First-principles data

Crystal  Case  Theory  Remark  Result
3-layer stack of BN in Ab Bc Ca stacking  sites labeled bottom to top, uppercase for anions and lowercase for cations  HSE06 on r2SCAN+rVV10 geometries  not checked against measurements  mean electrostatic potential at layer 2's atoms minus layer 1's (from the bottom) 131.5 mV; mean electrostatic potential at layer 3's atoms minus layer 2's (from the bottom) 91.9 mV
5-layer stack of MoS2 in AbA BaB AcA CaC AcA stacking  sites labeled bottom to top, uppercase for anions and lowercase for cations  optB86b-vdW  not checked against measurements  mean electrostatic potential at layer 2's atoms minus layer 1's (from the bottom) 7.6 mV; mean electrostatic potential at layer 3's atoms minus layer 2's (from the bottom) -56.8 mV; mean electrostatic potential at layer 4's atoms minus layer 3's (from the bottom) -1.3 mV; mean electrostatic potential at layer 5's atoms minus layer 4's (from the bottom) -7.7 mV
3-layer WSe₂ slab with the stacking sequence AbA-BaB-AbA  sites labeled bottom to top, uppercase for anions and lowercase for cations  rev-vdW-DF2  not checked against measurements  mean electrostatic potential at layer 2's atoms minus layer 1's (from the bottom) 9.7 mV; mean electrostatic potential at layer 3's atoms minus layer 2's (from the bottom) -9.7 mV
WS₂ with 4 layers stacked AbA, CaC, AbA, BaB from the bottom up  sites labeled bottom to top, uppercase for anions and lowercase for cations  optB86b-vdW  not checked against measurements  mean electrostatic potential at layer 2's atoms minus layer 1's (from the bottom) 64.0 mV; mean electrostatic potential at layer 3's atoms minus layer 2's (from the bottom) -57.5 mV; mean electrostatic potential at layer 4's atoms minus layer 3's (from the bottom) -7.9 mV
3-layer stack of InSe in AbbA BccB CbbC stacking  sites labeled bottom to top, uppercase for anions and lowercase for cations  rev-vdW-DF2 with spin-orbit coupling  not checked against measurements  mean electrostatic potential at layer 2's atoms minus layer 1's (from the bottom) 6.6 mV; mean electrostatic potential at layer 3's atoms minus layer 2's (from the bottom) -17.3 mV
stack of α-In2Se3 (fourfold side down), α-In2Se3 (fourfold side up) and α-In2Se3 (fourfold side down) (bottom to top) in AbBcA CaBbC AbBcA stacking  sites labeled bottom to top, uppercase for anions and lowercase for cations  DFT (LDA)  not checked against measurements  mean electrostatic potential at layer 2's atoms minus layer 1's (from the bottom) 3.1 mV; mean electrostatic potential at layer 3's atoms minus layer 2's (from the bottom) -18.1 mV
4-layer stack of H-MoTe2 in AbA BaB AbA BaB stacking  sites labeled bottom to top, uppercase for anions and lowercase for cations  rev-vdW-DF2 with spin-orbit coupling  not checked against measurements  mean electrostatic potential at layer 2's atoms minus layer 1's (from the bottom) 8.2 mV; mean electrostatic potential at layer 3's atoms minus layer 2's (from the bottom) 0.0 mV; mean electrostatic potential at layer 4's atoms minus layer 3's (from the bottom) -8.2 mV
5L-MoSe₂ (AbA BcB CaC AbA BcB)  sites labeled bottom to top, uppercase for anions and lowercase for cations  rev-vdW-DF2 with spin-orbit coupling  not checked against measurements  mean electrostatic potential at layer 2's atoms minus layer 1's (from the bottom) -43.5 mV; mean electrostatic potential at layer 3's atoms minus layer 2's (from the bottom) -54.6 mV; mean electrostatic potential at layer 4's atoms minus layer 3's (from the bottom) -54.8 mV; mean electrostatic potential at layer 5's atoms minus layer 4's (from the bottom) -63.2 mV
stack of α-In2Se3-type In2S3 (fourfold side down), α-In2Se3-type In2S3 (fourfold side up) and α-In2Se3-type In2S3 (fourfold side down) (bottom to top) in AbBcA BcAaB AbBcA stacking  sites labeled bottom to top, uppercase for anions and lowercase for cations  rev-vdW-DF2  not checked against measurements  mean electrostatic potential at layer 2's atoms minus layer 1's (from the bottom) 6.0 mV; mean electrostatic potential at layer 3's atoms minus layer 2's (from the bottom) -17.4 mV
a 4-layer stack of GaS in AbbA BccB CaaC AbbA stacking  sites lettered from the bottom, anions in capitals  HSE06 on r2SCAN+rVV10 geometries  not checked against measurements  mean electrostatic potential at layer 2's atoms minus layer 1's (from the bottom) 0.2 mV; mean electrostatic potential at layer 3's atoms minus layer 2's (from the bottom) -7.1 mV; mean electrostatic potential at layer 4's atoms minus layer 3's (from the bottom) -14.0 mV
3-layer stack of WSi2N4 in AbBcBbA BcCaCcB CbBaBbC stacking  sites labeled bottom to top, uppercase for anions and lowercase for cations  optB86b-vdW  not checked against measurements  mean electrostatic potential at layer 2's atoms minus layer 1's (from the bottom) 142.8 mV; mean electrostatic potential at layer 3's atoms minus layer 2's (from the bottom) -0.5 mV
3-layer stack of MoSi2N4 in AbBcBbA CaAbAaC AcCbCcA stacking  sites labeled bottom to top, uppercase for anions and lowercase for cations  r2SCAN+rVV10  not checked against measurements  mean electrostatic potential at layer 2's atoms minus layer 1's (from the bottom) -120.8 mV; electron transfer upward from layer 1 to layer 2 2.62 ×10¹² cm⁻²; mean electrostatic potential at layer 3's atoms minus layer 2's (from the bottom) -5.4 mV; electron transfer upward from layer 2 to layer 3 0.00 ×10¹² cm⁻²